First-principles data

1. aqueous reaction SiF3(N(CH3)(SiH3)) + H3PO4 → SiH3(NHCH3) + SiF3(OP(O)(OH)2), un-ionized molecules at 1 M in pure water, without explicit solvation: LC-ωPBE-D3(BJ)/SMD//B3LYP-D4 (remark: checked against only a few measurements) Gibbs energy of reaction at 25 °C -8.3 kJ/mol
2. reaction of HF with Si(OH)3(CF3) in water to give CHF3 and SiF(OH)3, un-ionized molecules at 1 M in pure water, without explicit solvation: r2SCAN-D4/SMD//B3LYP-D4 (remark: checked against only a few measurements; the continuum hydrates HF too weakly) Gibbs energy of reaction at 25 °C -172.7 kJ/mol
3. reaction CH3C(O)OOH(aq) + SiF3(Ge(GeH3)3)(aq) → CH3COOH(aq) + SiF3(OGe(GeH3)3)(aq), un-ionized molecules at 1 M in pure water, without explicit solvation: ωB97M-V/C-PCM//B3LYP-D4 (remark: checked against only a few measurements) Gibbs energy of reaction at 25 °C -449.4 kJ/mol
4. reaction of H2O with Zn(OH)(SeH)(H2O)2 in water to give Zn(OH)2(H2O)2 and SeH2, un-ionized molecules at 1 M in pure water, without explicit solvation: PBE0-D3(BJ)/SMD//B3LYP-D4 (remark: checked against only a few measurements) Gibbs energy of reaction at 25 °C 70.3 kJ/mol